MgSb₂Te₄ (R3̄m, no. 166); r²SCAN+rVV10; principal component of the electric field gradient at the magnesium site 0.016 ×10²¹ V/m²; Mg-site field-gradient asymmetry parameter 0.00; magnitude of CQ(Mg) 0.077 MHz; frequency of the uppermost Mg NQR line 0.023 MHz; principal component of the electric field gradient at the antimony site 0.53 ×10²¹ V/m²; Sb-site field-gradient asymmetry parameter 0.00
La2PH3 (P-3m1); r²SCAN; principal component of the electric field gradient at the lanthanum site -0.23 ×10²¹ V/m²; La-site field-gradient asymmetry parameter 0.00; magnitude of CQ(La) 1.12 MHz; frequency of the uppermost La NQR line 0.241 MHz; principal component of the electric field gradient at the phosphorus site -0.47 ×10²¹ V/m²; P-site field-gradient asymmetry parameter 0.00
CsBO₂ (R3̄c, no. 167); r²SCAN; principal component of the electric field gradient at the cesium site -5.16 ×10²¹ V/m²; Cs-site field-gradient asymmetry parameter 0.56; magnitude of CQ(Cs) 0.428 MHz; frequency of the uppermost Cs NQR line 0.089 MHz; principal component of the electric field gradient at the boron site 2.44 ×10²¹ V/m²; B-site field-gradient asymmetry parameter 0.76
KLaSe₂ (R3̄m, no. 166); r²SCAN+rVV10; principal component of the electric field gradient at the potassium site -0.87 ×10²¹ V/m²; K-site field-gradient asymmetry parameter 0.00; magnitude of CQ(K) 1.27 MHz; frequency of the uppermost K NQR line 0.633 MHz; principal component of the electric field gradient at the lanthanum site 3.98 ×10²¹ V/m²; La-site field-gradient asymmetry parameter 0.00
LiTl₂AgSe₄ (I4̄, no. 82); r²SCAN+rVV10; principal component of the electric field gradient at the selenium site -24.6 ×10²¹ V/m²; Se-site field-gradient asymmetry parameter 0.60
Ga₅P₃Te₂S (Pmm2, no. 25); r²SCAN; principal component of the electric field gradient at the tellurium site -23.7 ×10²¹ V/m²; Te-site field-gradient asymmetry parameter 0.45; principal component of the electric field gradient at the sulfur site -14.3 ×10²¹ V/m²; S-site field-gradient asymmetry parameter 0.85; magnitude of CQ(S) 24.0 MHz; frequency of the uppermost S NQR line 13.4 MHz
TlMgSbTe₃ (P2₁/m, no. 11); r²SCAN+rVV10; principal component of the electric field gradient at the antimony site -4.86 ×10²¹ V/m²; Sb-site field-gradient asymmetry parameter 0.41; magnitude of CQ(Sb) 63.9 MHz; frequency of the uppermost Sb NQR line 18.6 MHz
K₂NaGaAs₂ (Ibam, no. 72); r²SCAN+rVV10; principal component of the electric field gradient at the potassium site -1.55 ×10²¹ V/m²; K-site field-gradient asymmetry parameter 0.04; magnitude of CQ(K) 2.25 MHz; frequency of the uppermost K NQR line 1.13 MHz; principal component of the electric field gradient at the sodium site 1.05 ×10²¹ V/m²; Na-site field-gradient asymmetry parameter 0.24